[DFT (r2SCAN)] orthorhombic Hf6NbZn5 [#71]: reflectance (450 nm) = 53 %, reflectance (550 nm) = 53 %, reflectance (633 nm) = 53 %, reflectance (650 nm) = 54 %
[DFT (r2SCAN)] LaRh2GeN [Cmcm]: reflectance (450 nm) = 49 %, reflectance (550 nm) = 50 %, reflectance (633 nm) = 50 %, reflectance (650 nm) = 52 %
[DFT (r2SCAN)] orthorhombic O6PtRh2Zn [#65]: reflectance (450 nm) = 32 %, reflectance (550 nm) = 29 %, reflectance (633 nm) = 22 %, reflectance (650 nm) = 21 %
[DFT (r2SCAN)] orthorhombic BeLuPt2 [#63]: reflectance (450 nm) = 51 %, reflectance (550 nm) = 51 %, reflectance (633 nm) = 58 %, reflectance (650 nm) = 58 %
[DFT (r2SCAN)] tetragonal BaSn2Y [#123]: reflectance (450 nm) = 49 %, reflectance (550 nm) = 43 %, reflectance (633 nm) = 45 %, reflectance (650 nm) = 45 %
[DFT (r2SCAN)] Ca4Mg3Cu2 [C2/m]: reflectance (450 nm) = 61 %, reflectance (550 nm) = 69 %, reflectance (633 nm) = 74 %, reflectance (650 nm) = 75 %
[r2SCAN+rVV10] Y2AgBi4 [P-4m2]: reflectance (450 nm) = 51 %, reflectance (550 nm) = 46 %, reflectance (633 nm) = 46 %, reflectance (650 nm) = 48 %
[DFT (r2SCAN)] Pd4Cu3Al [I4/mmm]: reflectance (450 nm) = 52 %, reflectance (550 nm) = 60 %, reflectance (633 nm) = 64 %, reflectance (650 nm) = 65 %